Simulation summary

Formula & System & Method & Remark & Result \\
\hline
4H-silicon carbide & Mg–F complex (Mg_Si–F_C), in its lowest form at each charge & HSE06 & not checked against measurements & change in formation energy at a hydrostatic volume change of -1.5% (charge +1, Fermi level at the valence band top) 196 meV; change in formation energy at a hydrostatic volume change of +1.5% (charge +1, Fermi level at the valence band top) -200 meV; change in formation energy at -2% biaxial strain in the (001) plane (charge +1, Fermi level at the valence band top) 494 meV; change in formation energy at +2% biaxial strain in the (001) plane (charge +1, Fermi level at the valence band top) -407 meV; change in formation energy at -1% strain under uniaxial stress along [100] in the most favourable orientation (charge +1, Fermi level at the valence band top) 136 meV; change in formation energy at +1% strain under uniaxial stress along [100] in the most favourable orientation (charge +1, Fermi level at the valence band top) -96 meV \\
gallium(III) nitride & Mg–Cd complex (Mg_Ga–Cd_Ga), in its lowest form at each charge & HSE06 & not checked against measurements & change in formation energy at a hydrostatic volume change of -1.5% (charge -1, Fermi level at the valence band top) 222 meV; change in formation energy at a hydrostatic volume change of +1.5% (charge -1, Fermi level at the valence band top) -220 meV; change in formation energy at -2% biaxial strain in the (001) plane (charge -1, Fermi level at the valence band top) 490 meV; change in formation energy at +2% biaxial strain in the (001) plane (charge -1, Fermi level at the valence band top) -671 meV; change in formation energy at -1% strain under uniaxial stress along [100] in the most favourable orientation (charge -1, Fermi level at the valence band top) 48 meV; change in formation energy at +1% strain under uniaxial stress along [100] in the most favourable orientation (charge -1, Fermi level at the valence band top) -128 meV \\